crystal, theory, remark, result
amorphous Pr0.7Ta0.3O1.8 on GaN, r2SCAN with hybrid band edges, a learned potential made the glass; this method failed a lab check: barrier for electrons; 4f levels left out, electron barrier height 1.675 eV
rhombohedral NaInS2(10-14) covered by orthorhombic Sb2Se3(100), r2SCAN+rVV10, -, interfacial work of separation 0.30 J/m2; minimum interfacial distance 2.85 Å; interface dipole -0.07 eV
I4/m Hf5Te4(110) on R-3m KLaO2(10-14), r2SCAN+rVV10, -, minimum interfacial distance 2.08 Å; interface dipole 3.46 eV
In0.6875Ga0.3125As0.375P0.625/In0.625Al0.375As on InP(001), HSE06 + SOC, -, electron barrier from In0.6875Ga0.3125As0.375P0.625 into In0.625Al0.375As 0.166 eV; hole barrier from In0.6875Ga0.3125As0.375P0.625 into In0.625Al0.375As -0.054 eV; calculated energy gap of In0.6875Ga0.3125As0.375P0.625 1.037 eV; calculated energy gap of In0.625Al0.375As 1.149 eV
tetragonal CuAlSe2(110) on a tetragonal Si3Ge(112) [diamond structure (110)] substrate, HSE06, not checked against measurements, hole barrier from CuAlSe2 into Si3Ge -0.92 eV; electron barrier from Si3Ge into CuAlSe2 0.54 eV
rhombohedral GeSb2Te4(0001) covered by hexagonal Y5Ge3(0001), r2SCAN+rVV10, -, minimum interfacial distance 2.95 Å; interface dipole -2.18 eV
HfS3 on MoSTe, r2SCAN+rVV10 with HSE06 band edges, "unreliable, as it has next to no gap", electron barrier from MoSTe into HfS3 -1.072 eV
Ag(111)–1L-BiOCl interface, r2SCAN+rVV10, -, rigid work of separation 0.383 J/m2; sheet-to-surface distance 2.924 Å; WF of the contact 4.617 eV; E_vac(with sheet) − E_vac(without sheet) -0.239 eV
rhombohedral GeTe(11-20) covered by trigonal Sc2C(0001), r2SCAN+rVV10, -, minimum interfacial distance 2.69 Å; interface dipole 0.13 eV
trigonal Te(10-10) covered by monoclinic Lu2WO6(001), r2SCAN+rVV10, -, interfacial work of separation 0.40 J/m2; minimum interfacial distance 2.79 Å; interface dipole 0.34 eV
wurtzite-stannite Cu2ZnSiS4(110) on an orthorhombic SiSe2(100) substrate, r2SCAN+rVV10 with HSE06 band edges, -, hole barrier from Cu2ZnSiS4 into SiSe2 0.90 eV; electron barrier from SiSe2 into Cu2ZnSiS4 0.94 eV
a-HfO2 with a HfSb metal gate, r²SCAN, a learned potential made the glass; this method failed a lab check: effective work function on HfO₂, gate electrode EWF 3.710 eV